Compound	Space group	Case	Theory	Remark	Frequency below which phonons contribute 50% of κ_L [THz]	MFP below which phonons contribute 50% of the lattice thermal conductivity [nm]
diamond (C)	-	substitutional Sr dopant (Sr(C)), charge +1, 3 unpaired electrons, no free-carrier scattering, 1e20 defects/cm³, 300 K, relaxation-time approximation	HSE06 (partly with r2SCAN force constants) + T-matrix and Boltzmann transport	the same calculation in r2SCAN missed its lab check on dopants that give free carriers; leaves out scattering by the defect's spin or reorientation; from a small supercell, whose images affect the defect strongly	11	150
AlSb	F-43m	S on Sb's site, charge +1, no free-carrier scattering, 1e20 defects/cm³, 300 K, relaxation-time approximation	r2SCAN + T-matrix and Boltzmann transport	this method missed its lab check on dopants that give free carriers; the defect's scattering is probably a little low	1.2	490
m-HfO2	-	B atom occupying a Hf lattice site (B(Hf)), charge +3, B relaxed off the site, like an interstitial beside a vacancy, no free-carrier scattering, 1e20 defects/cm³, 300 K, relaxation-time approximation	PBEsol (partly with r2SCAN force constants) + T-matrix and Boltzmann transport	the same calculation in r2SCAN missed its lab check on dopants that give free carriers; the defect's scattering is probably a little low; the host's anharmonic force constants fit less well than usual	2.0	34
wurtzite GaN	P63mc	La on Ga's site, charge +1, 1 unpaired electron, no free-carrier scattering, 1e20 defects/cm³, 300 K, relaxation-time approximation	PBEsol (partly with r2SCAN force constants) + T-matrix and Boltzmann transport	the same calculation in r2SCAN missed its lab check on dopants that give free carriers; the defect's scattering is probably a little low; leaves out scattering by the defect's spin or reorientation; rough, as its electronic state depends on the k-points; sensitive to a small gap between the defect's levels	4.0	120
AlAs	-	Ni atom occupying an Al lattice site (Ni(Al)), neutral, 3 unpaired electrons, 1e20 defects/cm³, 300 K, relaxation-time approximation	r2SCAN + T-matrix and Boltzmann transport	this method missed its lab check; leaves out scattering by the defect's spin or reorientation	2.0	330
alpha-Al2O3	-	Se atom occupying an O lattice site (Se(O)), charge +4, Se relaxed off the site, like an interstitial beside a vacancy, no free-carrier scattering, 1e20 defects/cm³, 300 K, relaxation-time approximation	PBEsol (partly with r2SCAN force constants) + T-matrix and Boltzmann transport	the same calculation in r2SCAN missed its lab check on dopants that give free carriers; the defect's scattering is probably a little low	3.5	48
BN	F-43m	interstitial Mg, neutral, 1e20 defects/cm³, 300 K, relaxation-time approximation	HSE06 (partly with r2SCAN force constants) + T-matrix and Boltzmann transport	the same calculation in r2SCAN missed its lab check; from a small supercell, whose images affect the defect strongly	4.5	720
InN	-	B atom occupying an In lattice site (B(In)), charge +1, 1 unpaired electron, B relaxed off the site, no free-carrier scattering, 1e20 defects/cm³, 300 K, relaxation-time approximation	PBEsol (partly with r2SCAN force constants) + T-matrix and Boltzmann transport	the same calculation in r2SCAN missed its lab check on dopants that give free carriers; the defect's scattering is probably a little low; leaves out scattering by the defect's spin or reorientation; from a small supercell, whose images affect the defect strongly; the host's gap nearly or wholly closes in this functional; sensitive to a small gap between the defect's levels	1.4	350
InP	-	interstitial Na (Na(i)), charge +1, no free-carrier scattering, 1e20 defects/cm³, 300 K, relaxation-time approximation	PBEsol (partly with r2SCAN force constants) + T-matrix and Boltzmann transport	the same calculation in r2SCAN missed its lab check on dopants that give free carriers; the defect's scattering is probably a little low	1.2	620
AlN	-	Ni atom occupying an Al lattice site (Ni(Al)), charge -1, 2 unpaired electrons, no free-carrier scattering, 1e20 defects/cm³, 300 K, relaxation-time approximation	r2SCAN + T-matrix and Boltzmann transport	this method missed its lab check on dopants that give free carriers; the defect's scattering is probably a little low; leaves out scattering by the defect's spin or reorientation	5.5	94
rutile SnO2	P42/mnm	Al on Sn's site, neutral, 1 unpaired electron, 1e20 defects/cm³, 300 K, relaxation-time approximation	HSE06 (partly with r2SCAN force constants) + T-matrix and Boltzmann transport	the same calculation in r2SCAN missed its lab check; leaves out scattering by the defect's spin or reorientation	2.6	66
3C-SiC	-	Ti atom occupying a C lattice site (Ti(C)), charge +1, 1 unpaired electron, Ti relaxed off the site, like an interstitial beside a vacancy, no free-carrier scattering, 1e20 defects/cm³, 300 K, relaxation-time approximation	HSE06 (partly with r2SCAN force constants) + T-matrix and Boltzmann transport	the same calculation in r2SCAN missed its lab check on dopants that give free carriers; the defect's scattering is probably a little low; leaves out scattering by the defect's spin or reorientation; may not be converged in the phonon mesh; from a small supercell, whose images affect the defect strongly	1.9	4100
bixbyite In2O3	Ia-3	interstitial Ni (Ni(i)), charge +4, no free-carrier scattering, 1e20 defects/cm³, 300 K, relaxation-time approximation	PBEsol (partly with r2SCAN force constants) + T-matrix and Boltzmann transport	the same calculation in r2SCAN missed its lab check on dopants that give free carriers; the defect's scattering is probably a little low	1.1	150
zincblende AlP	-	La atom occupying an Al lattice site (La(Al)), neutral, 1e20 defects/cm³, 300 K, relaxation-time approximation	r2SCAN + T-matrix and Boltzmann transport	this method missed its lab check	4.3	61
beta-Si3N4	-	Zn atom occupying a Si lattice site (Zn(Si)), neutral, 2 unpaired electrons, 1e20 defects/cm³, 300 K, relaxation-time approximation	HSE06 (partly with r2SCAN force constants) + T-matrix and Boltzmann transport	the same calculation in r2SCAN missed its lab check; leaves out scattering by the defect's spin or reorientation; may not be converged in the phonon mesh; this method makes the pure crystal's conductivity far too high; the force constants are rough	2.6	430
ZnInGaO4	R3m	B on In's site, ordered model, charge +3, 1 unpaired electron, B relaxed off the site, no free-carrier scattering, 1e20 defects/cm³, 300 K, relaxation-time approximation	PBEsol (partly with r2SCAN force constants) + T-matrix and Boltzmann transport	the same calculation in r2SCAN missed its lab check on dopants that give free carriers; the defect's scattering is probably a little low; leaves out scattering by the defect's spin or reorientation; the real, disordered material conducts heat much less well	1.2	240